Simulation summary

MS2 gives alpha-gallium(III) oxide a theoretical E_gap of 3.02 eV. Experiment gives Ga2O3 (R-3c) a band gap of 5.1 eV (α, corundum).